Calculated properties

amorphous InGaZnO4 of low density (5.24 g/cm³), 24 Ga atoms, defect-free, quenched sample 5
functional: r2SCAN meta-GGA
remark: not checked against measurements; a learned potential made the glass
mean initial-state Ga 1s binding-energy shift (of the 23 bonded to 4 O, relative to the mean of all): -0.02 eV

clean Rh(111), surface Rh atom (bonded to 9 Rh, and to Cl and Nb of the adsorbate; 0.1 Å above the adsorbate-free surface's top heavy atom; one of 2 alike) beside reacted NbCl5 (split into Cl4Nb (on Rh) and Cl (on Rh)), coverage = 1.01/nm2
functional: RPBE ΔSCF on r²SCAN+rVV10 geometries
remark: its lab check passed, but had no case like this; other products may be lower
core-level Rh 3d5/2 binding energy (from the Fermi level, calibrated to one measured line): 306.95 eV
core-level Rh 3d5/2 binding-energy shift (relative to the substrate's own line): -0.27 eV

HfF$_{4}$(AsH$_{3}$) → HfF$_{4}$ + AsH$_{3}$ (gas phase)
functional: r²SCAN-D4//ωB97X-D3(BJ)
remark: not checked against measurements
bond dissociation energy at 0 K: 0.30 eV

Re at the Σ9 (221)[1-10] symmetric tilt grain boundary in bcc Mo, substituting for Mo 1.8 Å from the boundary plane, one solute atom per 0.89 nm²
functional: r2SCAN meta-GGA
remark: this method missed its lab check
segregation energy from a substitutional site in bulk Mo (negative if bound): -0.26 eV

indium gallium oxide (amorphous, 3 In per 1 Ga), O atom (bonded to 3 In and 1 Ga; 2.48 Å from the defect) at interstitial H (charge -1; as H on metal; nearest metals In at 1.8 Å, In at 1.9 Å, Ga at 2.8 Å, Ga at 3.2 Å and In at 3.5 Å)
functional: LAK on r²SCAN geometries
remark: such values missed their lab check; a learned potential made the glass; usually not the lowest form at this charge
quadrupole coupling C_Q of ¹⁷O: 2.36 MHz

indium–lead neutral-atom pair in isolation, lowest-energy electronic solution found, vs. two non-interacting atoms
functional: scalar-relativistic ωB97M-V
remark: not checked against measurements
interaction energy (0.9 Å apart): 545.5 eV
interaction energy (1 Å apart): 349.0 eV
interaction energy (1.1 Å apart): 225.5 eV

gas-phase reaction TiCl4 + HF → TiFCl3 + HCl
functional: transition-state theory on ωB97M-V//PBE0-D3(BJ)
remark: not checked against measurements; the barrier from the reactants' complex may be much higher
log10 of the rate per molecule in s⁻¹ under 100 Pa of the co-reactant (200 °C): -0.4
log10 of the rate per molecule in s⁻¹ under 100 Pa of the co-reactant (300 °C): 0.3
log10 of the rate per molecule in s⁻¹ under 100 Pa of the co-reactant (400 °C): 0.8

amorphous Al$_{2}$O$_{3}$ with 7.2 OH/nm², reaction O-H* + GaMe3 → O-GaMe2* + CH4 (GaMe3 = trimethylgallium) at a full inhibitor layer of (dimethylamino)trimethylsilane (bound by SiMe3(NMe2) + H* → SiC3H9* + C2H7N; 2.7 per nm²), less one molecule per cell,, 1.11 nm² supercell
functional: r²SCAN+rVV10
remark: one patch of a glass that a learned potential made; the slab has a lower form
reacting H-C distance at the transition state: 1.40 Å
reacting Ga-O distance at the transition state: 2.94 Å
reacting O-H distance at the transition state: 1.24 Å
reacting Ga-C distance at the transition state: 2.16 Å

Ni$_{3}$Al (trinickel aluminide) (Pm-3m), H trapped at a vacancy of Ni, H adjacent to 5 Ni
functional: r2SCAN meta-GGA
remark: run without spin, though r2SCAN would give the crystal moments; rough, from a coarse k-mesh
relaxation volume: -1.2 Å³

LiPt (P-6m2)
functional: RPBE
remark: not checked against measurements
squared Drude plasma energy (along a): 61.3 eV²
squared Drude plasma energy (along c): 11.3 eV²

Si0.5Ge0.5(100), with OH on each dimer's Si and H on its Ge, on alternate sides of the row, reaction O-H* + HfCl4 → O-HfCl3* + HCl (first ligand exchange), 1.22 nm² surface cell
functional: transition-state theory on ωB97M-V//r²SCAN+rVV10
remark: r2SCAN+rVV10 missed its lab check on barriers; one random arrangement of the alloy
log10 of the rate of crossing the barrier in s⁻¹ (from the gas at 1 Torr, per free site, 400 °C): 4.2
log10 of the rate constant of crossing the barrier in s⁻¹ (from the adsorbed state, 100 °C): 2.3
log10 of the rate constant of crossing the barrier in s⁻¹ (from the adsorbed state, 200 °C): 4.5
log10 of the rate constant of crossing the barrier in s⁻¹ (from the adsorbed state, 300 °C): 5.9
log10 of the rate constant of crossing the barrier in s⁻¹ (from the adsorbed state, 400 °C): 6.9

Ni in place of one Cu atom 3.6 Å below the Cu(100) surface
functional: BEEF-vdW on rescaled rev-vdW-DF2 geometries
remark: the same calculation in rev-vdW-DF2 missed its lab check on pure metals
substitution energy (Ni taken from ferromagnetic solid Ni, Cu returned to solid Cu): -0.01 eV
segregation energy (from the like site 5.4 Å deep, negative if this site is favored): 0.01 eV

the reaction CH2NH* → CH2N* + H* on Al-terminated Al3Ta(110)
functional: rev-vdW-DF2
remark: this method missed its lab check
activation barrier from the adsorbed reactant: 1.28 eV
energy of the transition state relative to the gas-phase reactant: -0.30 eV

clean (100) surface of MgO, N atom (bonded to 2 C and Si, and to Mg of the surface) of intact adsorbed SiMe3(NMe2), coverage = 0.71/nm2
functional: r²SCAN ΔSCF on r²SCAN+rVV10 geometries
remark: not checked against measurements
core-level N 1s binding-energy shift (relative to N bonded to 2 C and Si in gaseous SiMe3(NMe2)): 0.01 eV
initial-state part of the N 1s shift (relative to N bonded to 2 C and Si in gaseous SiMe3(NMe2)): 1.02 eV
final-state (screening) part of the N 1s shift (relative to N bonded to 2 C and Si in gaseous SiMe3(NMe2)): -1.01 eV

amorphous In$_{2}$O$_{3}$ (a-In$_{2}$O$_{3}$), O atom (of a hydroxyl; neighbours In at 2.10 Å (which has 4 O), In at 2.13 Å (5 O); H at 0.983 Å; 0.98 Å from the defect) at interstitial H (charge +1; as a hydroxyl; nearest metals In at 2.7 Å, In at 2.8 Å, In at 3.1 Å, In at 3.2 Å and In at 3.2 Å)
functional: r²SCAN with half a core hole
remark: such values missed their lab check; a learned potential made the glass; includes a lasting rearrangement of the glass
shift of the onset of the O K-edge absorption (relative to the same atom without the defect): 1.92 eV
shift of the centroid of the O K-edge absorption (relative to the same atom without the defect): 1.73 eV

a shorted capacitor of polar (Pca21) ZrO2 (001) between W(110) electrodes, 6 cation planes thick, bcc W strained to fit the film, abrupt single-domain model, polarization counted from cubic fluorite
functional: RPBE on r²SCAN+rVV10 geometries
remark: not checked against measurements; the film is so thin that its interfaces distort its middle
out-of-plane electric field in the film (negative if it opposes the polarization): 1.2 MV/cm

H-covered Si(001)-(2×1) with rebonded SB step edges, apart from the reacting sites, reaction SiH3* + H* → SiH2* + H2(g) (elimination from an adsorbed fragment; the group's H leaves with the other site's H) at two neighbouring rebonded atoms at a step's foot (Si-SiH3 and Si-H), 4.73 nm² surface cell
functional: HSE06-D3(BJ)//r²SCAN+rVV10 with a ωB97M-V cluster correction
remark: not checked against measurements
reaction energy (to the separated products): 1.37 eV
reaction energy (to the adsorbed products, before desorption): 1.29 eV
desorption energy of the gaseous product: 0.08 eV

amorphous In-Ga-Zn oxide (In:Ga:Zn = 1:3:6), Zn atom (neighbours O at 1.88, 1.90 and 2.08 Å; H at 1.76 Å; nearest metal Zn at 2.69 Å; 1.76 Å from the defect) at an O vacancy holding two H (charge +1; as two H on metals; the missing O was bonded to 4 Zn; nearest metals Zn at 1.8 Å, Zn at 2.1 Å, Zn at 2.5 Å, Zn at 2.8 Å and Ga at 3.4 Å)
functional: LAK on r²SCAN geometries
remark: a learned potential made the glass; the structure isn't a minimum in HSE06; this form is never the stable one in HSE06
net s spin on the atom (in its PAW sphere): -0.005 electrons
net p spin on the atom (in its PAW sphere): 0.005 electrons
net d spin on the atom (in its PAW sphere): 0.034 electrons

quartz (silica) (P3$_{2}$21), selenium on the oxygen site
functional: HSE06 hybrid DFT
distance from the Se atom to its nearest neighbour, O (charge +2): 1.90 Å
displacement of the Se atom from the lattice site (charge +2): 1.10 Å
distance from the Se atom to its nearest neighbour, Si (charge +1): 2.28 Å
displacement of the Se atom from the lattice site (charge +1): 0.76 Å
distance from the Se atom to its nearest neighbour, Si (charge 0): 2.18 Å
displacement of the Se atom from the lattice site (charge 0): 0.74 Å

isolated slab with 6 metal-atom layers built from bulk P42/nmc Hf$_{0.5}$Zr$_{0.5}$O$_{2}$ in the (001) orientation, indexed with a = 3.6 Å, b = 3.6 Å, c = 5.2 Å, alternating Hf/Zr layers, coverage of 1 HF per 26 Å² surface cell on each side
functional: LDA on r²SCAN+rVV10 geometries
remark: not checked against measurements
energy of the crystal that it was cut from relative to the bulk monoclinic (P21/c) phase: 84.5 meV per cation

Sb-doped Si$_{3}$Ge (P-4m2, 1.5×10²¹ cm⁻³, 12.5% of Ge sites substituted), ordered alloy phase, periodic dopants in the neutral charge state, undoped r2SCAN lattice vectors, spin-orbit effects omitted
functional: HSE06 on r²SCAN geometries
remark: not checked against measurements; the sampled k-points may miss some valleys
Fermi level above the conduction band edge: 0.638 eV

gas-phase dissociation InEt(hmds) → InEt + hmds, hmds: bis(trimethylsilyl)amido
functional: PBE0-D3(BJ)//ωB97X-D3(BJ)
remark: not checked against measurements
bond dissociation energy at 0 K: 2.08 eV

gas-phase reaction B(OEt)3 + NH3 → B(NH2)(OEt)2 + EtOH
functional: PBE0-D3(BJ)
magnitude of the transition state's imaginary frequency: 1272 cm-1
N-H distance in the transition state (breaking bond): 1.335 Å
B-O distance in the transition state (breaking bond): 1.616 Å
O-H distance in the transition state (forming bond): 1.180 Å
B-N distance in the transition state (forming bond): 1.574 Å

CH$_{2}$NH$_{2}$* → CHNH$_{2}$* + H* on Co/Si-terminated CoSi(100)
functional: harmonic transition-state theory on optB88-vdW//rev-vdW-DF2
remark: the same calculation in rev-vdW-DF2 missed its lab check on barriers; the barrier may be too low, as DFT didn't follow the whole path
log10 of the forward rate constant in s⁻¹ (200 °C): 4.2
log10 of the forward rate constant in s⁻¹ (300 °C): 6.0
log10 of the forward rate constant in s⁻¹ (400 °C): 7.2
log10 of the backward rate constant in s⁻¹ (300 °C, per site at unit coverages): 8.0

NH$_{2}$- and NH-covered beta-phase Si$_{3}$N$_{4}$(0001) (6.0 and 6.0 per nm², respectively), N atom (in C6H18N3Ti; bonded to 2 C and Ti; one of 3 alike) of the adsorbed product of the step N-H* + Ti(NMe2)4 → N-Ti(NMe2)3* + HNMe2, coverage = 0.67/nm2
functional: r²SCAN on r²SCAN+rVV10 geometries
remark: the product may have lower forms
Bader charge of N (ground state): -1.25 e
Bader charge of N (with the core hole, counting its charge): -1.19 e
adsorbate's gain of Bader electrons with the core hole (which overstates the charge transfer): 0.16
range of the initial-state N 1s shifts over the like atoms (highest less lowest): 0.44 eV

RhTe (P63/mmc), r2SCAN structure
functional: HSE06 + Boltzmann transport with a constant relaxation time
remark: the same calculation in r2SCAN missed its lab check on Hall coefficients for a constant mean free path; the mean Hall coefficient's sign depends on the scattering that is assumed
ordinary weak-field Hall coefficient at 295 K (negative if electron-like) (field along a): 1.38 ×10⁻¹⁰ m³/C
ordinary weak-field Hall coefficient at 295 K (negative if electron-like) (field along c): -2.30 ×10⁻¹⁰ m³/C
ordinary weak-field Hall coefficient at 295 K (negative if electron-like) (averaged over directions): 0.153 ×10⁻¹⁰ m³/C

reaction Co(acac)* → Co* + acac* on Al/Co-terminated CoAl(110), acac: acetylacetonate
functional: harmonic transition-state theory on RPBE//rev-vdW-DF2
remark: the program warned about an electronic state; may include the slab's own magnetism; DFT didn't follow the whole path
log10 of the forward rate constant in s⁻¹ (200 °C): 5.9
log10 of the forward rate constant in s⁻¹ (300 °C): 7.3
log10 of the forward rate constant in s⁻¹ (400 °C): 8.3

B-niobium pentoxide (C2/c), interstitial zinc
functional: HSE06 hybrid DFT
remark: a lower state may be missing; a further charge may be stable; this method missed its lab check
highest stable charge: 2 e
lowest stable charge: 0.00 e

O vacancy at the 180° domain wall on (100) in tetragonal PbTiO$_{3}$, coherently strained on SrTiO$_{3}$, defect in the +2 charge state at (0.5, 0, 0.5) of the non-polar reference cell, areal defect density on the wall 1/65 Å⁻², flat-wall migration
functional: PBEsol on r²SCAN+rVV10 geometries
remark: not checked against measurements; uncorrected for its images' field, which can attract the wall
barrier for the wall to step through the defect (easier direction): 0.417 eV
barrier for the wall to step through the defect (harder direction): 0.417 eV
highest overall climb for the wall to pass the defect (easier direction): 0.539 eV
highest overall climb for the wall to pass the defect (harder direction): 0.539 eV

a-HfO$_{2}$ on a-In$_{3}$GaZn$_{2}$O$_{8}$, N on O's site with added H (charge +3; spin moment 1 μB; 1.8 Å into the amorphous In3GaZn2O8 from the interface; nearest its centre are Zn at 1.1 Å, O at 1.5 Å and H at 1.9 Å) in a stack
functional: PBEsol on HSE06 geometries
remark: atoms' shifts narrowly missed their lab check; one small model of the interface; includes a wider rearrangement of the stack; atoms move off their sites; a lower structure may be missing
initial-state O 1s binding-energy shift caused by the defect (one atom 3.0 Å from the defect's centre, the 2nd highest in value of 3 sorts there): 0.71 eV
initial-state O 1s binding-energy shift caused by the defect (one atom 3.0 Å from the defect's centre, the highest in value of 3 sorts there): 2.39 eV
initial-state Hf 4f binding-energy shift caused by the defect (one atom 3.1 Å from the defect's centre): 0.32 eV
initial-state In 3d binding-energy shift caused by the defect (one atom 3.2 Å from the defect's centre): 0.43 eV
initial-state O 1s binding-energy shift caused by the defect (one atom 3.6 Å from the defect's centre): 0.20 eV
initial-state O 1s binding-energy shift caused by the defect (one atom 3.7 Å from the defect's centre): 0.81 eV

reaction Ti(NH3)CpCl3* → Ti(NH2)CpCl3* + H* on N/Ti-terminated TiN(100)
functional: harmonic transition-state theory on RPBE//rev-vdW-DF2
log10 of the forward rate constant in s⁻¹ (200 °C): 5.7
log10 of the forward rate constant in s⁻¹ (300 °C): 6.9
log10 of the forward rate constant in s⁻¹ (400 °C): 7.6
log10 of the backward rate constant in s⁻¹ (300 °C, per site at unit coverages): 4.4

SiO$_{2}$ on the (001) surface of Si$_{0.75}$Ge$_{0.25}$ constrained in plane to the silicon lattice, O atom (bonded to 2 Si at 1.59 to 1.65 Å with an angle of 164°; 1.6 Å from the defect's centre; 0.4 Å into the amorphous SiO2 from the interface) at a Si dangling bond (backed by two Si and one O) (charge +1; 1.0 Å into the Si0.75Ge0.25 from the interface) in a stack
functional: HSE06 ΔSCF
remark: atoms' shifts narrowly missed their lab check; one small model of the interface; the alloy is an ordered stand-in
core-level O 1s binding-energy shift (relative to the same atom without the defect): 0.89 eV